Simulation summary

Q: What does r2SCAN+rVV10//rev-vdW-DF2 give for the reaction CH3OH* → CH3O* + H* on Ir(111) precovered with 1.9 acac per nm² (1.61 nm² cell, acac: acetylacetonate) (remark: the same calculation in rev-vdW-DF2 missed its lab check on clean surfaces' barriers; the barrier may be too high, as the path starts above the reactants' lowest state)?
A: The activation barrier from the adsorbed reactant is 0.87 eV and the reverse activation barrier from the separately adsorbed products is 0.74 eV.

Q: What does rev-vdW-DF2 give for the reaction CH3CCH* → CH2CCH* + H* on Al/Cu-terminated η2-CuAl(001) (axes b < c < a) (remark: this method missed its lab check; the barrier may be too low, as DFT didn't follow the whole path)?
A: The activation barrier from the adsorbed reactant is 1.21 eV and the energy of the transition state relative to the gas-phase reactant is -0.73 eV.

Task: estimate the optB88-vdW//rev-vdW-DF2 result for the surface reaction Co(CH₂CHCH₂)(CO)₃_ads → Co(CH₂CHCH)(CO)₃_ads + H_ads on single-crystal Co(0001) (remark: the same calculation in rev-vdW-DF2 missed its lab check; a ligand is bound by another atom than usual; it probably has a faster way to split).
Answer: activation barrier from the adsorbed reactant 0.56 eV

Task: estimate the RPBE//rev-vdW-DF2 result for the reaction RuF5* → RuF4* + F* on Ru(0001) precovered with 11.8 H per nm² (1.02 nm² cell).
Answer: activation barrier from the adsorbed reactant 0.30 eV, energy of the transition state relative to the gas-phase reactant -0.98 eV and energy of the transition state less that on the clean surface, both relative to the gas 1.58 eV

Q: What does rev-vdW-DF2 give for the reaction AlI3* → AlI2* + I* on Al-terminated θ-CuAl2(001) precovered with 15.7 Al per nm² (1.46 nm² cell) (remark: this method missed its lab check on clean surfaces' barriers; an adsorbed state may be short-lived)?
A: The activation barrier from the adsorbed reactant is 0.15 eV.

Task: estimate the r2SCAN+rVV10//rev-vdW-DF2 result for the reaction TiCpCl3* → TiCl3* + (Cp)* on Al-terminated γ-TiAl(110) precovered with 6.6 H per nm² (1.37 nm² cell) (remark: the same calculation in rev-vdW-DF2 missed its lab check on clean surfaces' barriers; the energy of spin polarization is rev-vdW-DF2's; the layer rearranges into a lower form than its reference; counts from the reactant's rearranged layer; the top may be too high, as its layer is in a higher form than the reactant's; DFT didn't follow the whole path; the slab's lower magnetic state isn't used).
Answer: activation barrier from the adsorbed reactant 1.07 eV

Task: estimate the r2SCAN+rVV10//rev-vdW-DF2 result for the reaction Hf(NH3)Br3* → Hf(NH3)Br2* + Br* on Hf/N-terminated HfN(100) (remark: the same calculation in rev-vdW-DF2 missed its lab check).
Answer: activation barrier from the adsorbed reactant 0.29 eV

Q: What does r2SCAN+rVV10//rev-vdW-DF2 give for the reaction RhCl(CO)* → RhCl* + CO* on Si-terminated MnP-type RhSi(011) (axes b < a < c) precovered with 3.8 Cl per nm² (1.58 nm² cell) (remark: the same calculation in rev-vdW-DF2 missed its lab check on clean surfaces' barriers; the barrier may be too high, as the path starts above the reactants' lowest state; the saddle has no imaginary mode on a rigid slab)?
A: The activation barrier from the adsorbed reactant is 1.13 eV and the reverse activation barrier from the separately adsorbed products is 0.83 eV.

Task: estimate the optB88-vdW//rev-vdW-DF2 result for the reaction AlH2(iPr-amd)* → AlH2* + iPr-amd* on Al-terminated NiAl(100) (iPr-amd: N,N'-diisopropylacetamidinate) (remark: the same calculation in rev-vdW-DF2 missed its lab check; the barrier may be far too high, as the path may not begin at the reactant's lowest pose).
Answer: activation barrier from the adsorbed reactant 0.62 eV and energy of the transition state relative to the gas-phase reactant -2.54 eV

Task: estimate the rev-vdW-DF2 result for the surface reaction PFO_ads → PF_ads + O_ads on single-crystal Rh(100) (remark: this method missed its lab check).
Answer: activation barrier from the adsorbed reactant 1.14 eV

Task: estimate the optB88-vdW//rev-vdW-DF2 result for the reaction SiH3Cl* → SiH3* + Cl* on Ni/Si-terminated NiSi(111) precovered with 1.9 (EtCp) per nm² (1.54 nm² cell) (remark: the same calculation in rev-vdW-DF2 missed its lab check on clean surfaces' barriers; an adsorbed state may be short-lived).
Answer: activation barrier from the adsorbed reactant 0.18 eV

Task: estimate the rev-vdW-DF2 result for the reaction MoH2(cyclo[CCHCHCHCH])(Cp)* → MoH2(Cp)* + cyclo[CCHCHCHCH]* on Mo/Si-terminated tetragonal MoSi2(110) (remark: this method missed its lab check; an adsorbate's ring lies on the surface, and has nearly left its metal).
Answer: activation barrier from the adsorbed reactant 1.71 eV

Q: What does rev-vdW-DF2 give for the bond-breaking step that turns adsorbed CH₃N(CH₂)CHCH into adsorbed CH₃N(CH)CHCH plus hydrogen adatom on Co/Si-terminated CoSi₂(110) (remark: this method missed its lab check)?
A: The activation barrier from the adsorbed reactant is 0.53 eV.

Task: estimate the r2SCAN+rVV10//rev-vdW-DF2 result for the reaction Mo(CH2CHCHCH2)3* → Mo(CH2CHCHCH2)2(CH2CHCHCH)* + H* on Mo(110) (remark: the same calculation in rev-vdW-DF2 missed its lab check).
Answer: activation barrier from the adsorbed reactant 0.21 eV and energy of the transition state relative to the gas-phase reactant -7.20 eV

Q: What does r2SCAN+rVV10//rev-vdW-DF2 give for I elimination from adsorbed cyclo[C(CH₃)(SiI)CHCHCHCH] to cyclo[C(CH₃)(Si)CHCHCHCH]* and I* on the ZrSi₂(021) surface terminated by Si (axes c < a < b) (remark: the same calculation in rev-vdW-DF2 missed its lab check)?
A: The activation barrier from the adsorbed reactant is 0.35 eV.

Task: estimate the r2SCAN+rVV10//rev-vdW-DF2 result for the reaction AlH2(MeCp)* → AlH(MeCp)* + H* on Al-terminated D023-ZrAl3(110) (remark: the same calculation in rev-vdW-DF2 missed its lab check).
Answer: activation barrier from the adsorbed reactant 0.47 eV and energy of the transition state relative to the gas-phase reactant -2.28 eV